Calculated properties

With DFT (PBEsol), we obtain for YCa₂AgSe₄ in P4/mmm, no. 123 a density of 5.15 g/cc and a total DOS at the Fermi energy of 0.21 per eV per atom. With r2SCAN meta-GGA, we obtain for Tl₂C₂O₅ in C2, no. 5 a density of 5.41 g/cc, a ΔE vs. competing phases of 58 meV per atom and a cohesive energy per atom of 4.95 eV atom⁻¹. With r²SCAN+rVV10, we obtain for RbSbO₃ in Cmmm, no. 65 a density of 6.24 g/cc, a ΔE vs. competing phases of 69 meV per atom and a cohesive energy per atom of 4.17 eV atom⁻¹. With r2SCAN meta-GGA, we obtain for AgPtGd in Pnma, no. 62 (remark: the magnetic order is undecided) a largest local moment of 7.06 μ_B, a magnetization of 0.00 T, an absolute spin polarisation at the Fermi level of 0.0 % and a min(E_non-FM) − EFM of -3 meV per magnetic atom.